Simulation summary

## TS for Zn-Te bond breaking by H2O in the Zn(OH)(H2O)2-TeH cluster model of ZnTe, in water, 3 further explicit waters, in pure water, hydrolysis; at this point: Zn-Te breaks
B3LYP-D4/C-PCM results
remark: the vibrations don't confirm a saddle
Zn–Te(leaving group) distance: 3.599 angstrom
imaginary frequency (absolute value): 28 1/cm